First-principles data

Compound; Symmetry; System; Functional; Remark; Result
AlAg2Sr; R-3m; -; HSE12s; -; theoretical energy gap 0.0 eV
BeO2; Pa-3; -; DFT-r2SCAN; -; atomic volume 7 Å3/atom
Zn3Hg2CdSe6; P3m1; -; DFT-r2SCAN; -; "density 6.325 g/cc; average nearest-neighbour interatomic distance 2.529 angstrom; cell length a 4.162 angstrom; unit cell dimension c 20.71 angstrom; mean distance between the selenium site and the 4 closest atoms 2.566 angstrom"
AuSeH; P-1; -; HSEsol; -; theoretical energy gap 0.0 eV
Mg3Zr2TiN6; C2/m; -; HSEsol+SOC; -; atomic volume 11 Å3/atom
Cd3SnSe4; I-42m; +2% uniaxial strain along [100], other dimensions held; HSEsol; -; "theoretical lowest direct bandgap 2.071 eV; E_strain 2.202 meV per atom; uniaxial stress (tension positive) 1.158 GPa"
Sc3Sb2Se; P-3m1; at the lattice parameters of Y3Sb2Se; DFT-PBEsol; -; (ρλ)_c 34.01 10⁻¹⁶ Ω m²
GaBaPO; P3m1; -; PET-MAD-S 1.6 (machine-learned potential); -; incompressibility 68 GPa
ordered Cd0.5Zn0.5Te; Pmc21; [100]–[001] shear strain: +3%; DFT-r2SCAN; without LO-TO splitting; highest optical phonon frequency at Γ 176 cm⁻¹
ordered InSe0.75S0.25; R3m; -; r2SCAN+D3(BJ); -; ΔHf -0.7 eV/atom
Ni3PtCa2; R-3m; -; DFT-PBEsol; -; "min. optical phonon freq. at Γ (imag. as negative) 126.1 cm⁻¹; phonon-induced electrical resistivity parallel to the basal plane at 300 K 23.51 micro-ohm cm; phonon-limited resistivity along the c axis at 300 K 20.18 micro-ohm cm; λe-ph 0.263; mean free path of electrons at 300 K 6.054 nm"
Zn4SSe2Te; Pmm2; -; WC; -; atomic volume 23 Å3/atom
Zn2Cd2CaTe5; Imm2; -; DFT-r2SCAN; -; "density 5.045 g/cc; average nearest-neighbour interatomic distance 2.762 angstrom; cell length a 4.523 angstrom; unit-cell edge length b 4.535 angstrom; unit cell dimension c 33.18 angstrom; mean distance between the calcium site and the 4 closest atoms 3.031 angstrom"
K2CsCl3; P-3m1; -; DFT-PBEsol; without LO-TO splitting; highest optical phonon frequency at Γ 176 cm⁻¹
GaPtGe; F-43m; at the lattice parameters of CoGaGe; DFT-HSE06; -; "density of states N(E) averaged over approximately EF ± 0.2 eV 0.273 states/eV per atom; average band velocity magnitude at EF 11.09 10⁵ m/s"
AlInSi2O7; C2; -; MACE-MPA-0 (machine-learned potential); -; atomic volume 11 Å3/atom
InAl2P2As; I-4m2; -; GFN1-xTB (tight binding); -; "G_VRH 27.59 GPa; Young's modulus E in the Hill approximation 73.01 GPa; elastic stiffness coefficient c11 111.9 GPa; elastic stiffness coefficient c12 42.00 GPa; elastic stiffness coefficient c13 57.87 GPa; elastic stiffness coefficient c33 82.19 GPa"
Li3AgI4; I-42m; -; r2SCAN+SOC; -; ΔHf -1.2 eV/atom
RuHf2Mg3; P4/mmm; -; DFT-r2SCAN; -; (ρλ)_c 22.57 10⁻¹⁶ Ω m²
lunar caustic; R-3c; -; DFT-PBEsol; -; relative total energy (R3c phase taken as zero) -0.060 meV per atom
Zn2SnMgTe4; I-4; -; PET-OMAD-S (machine-learned potential); -; min. optical phonon freq. at Γ (imag. as negative) 26.98 cm⁻¹
ScPdNiIn; F-43m; -; DFT (LDA); -; min. optical phonon freq. at Γ (imag. as negative) 109.6 cm⁻¹
TiGeO4; I-4m2; -2.4% (110) biaxial strain; optB88-vdW; -; atomic volume 11 Å3/atom
Ti5TaC3; R3; -; DFT-PBEsol; without LO-TO splitting; highest optical phonon frequency at Γ 680 cm⁻¹
LiRbSeO4; F-43m; at the lattice parameters of CsLiSeO4; HSE06+BSE; -; "binding energy Eb of the lowest-energy direct exciton 2.606 eV; energy of the lowest optically active exciton 4.888 eV; refractive index at 589 nm including excitonic effects 1.585"
beta-dimagnesium silicide; -; -1% (111) biaxial strain; N12; -; "E_strain 1.919 meV per atom; mean in-plane stress σ∥ (positive = tensile) -1.566 GPa"
Rb2In2PbSn; P4mm; -; DFT-PBEsol; -; min. optical phonon freq. at Γ (imag. as negative) 31.14 cm⁻¹
CuNaF2; R-3m; -; PBEsol+U; -; atomic volume 14 Å3/atom
Cs2KLaCl6; Fm-3m; -; optB88-vdW; -; ΔHf -2.5 eV/atom
Sr2NaKBr6; R3; -; DFT-PBEsol; -; Debye temperature (elastic) 137.2 K
In3TeS2; C2/m; -; evGW@r2SCAN; -; theoretical energy gap 1.8 eV
Al2Ga4N4SbP; Cm; -; DFT-PBEsol; -; ΔHf -0.4 eV/atom